When Ni(CO)4 adsorbed on Al/Ni-terminated NiAl(110) precovered with 6.4 CO per nm² (0.94 nm² cell) is calculated with rev-vdW-DF2, the longest intra-adsorbate Ni-C bond length is 1.82 Å and the d(C–O) in the adsorbate is 1.15 Å.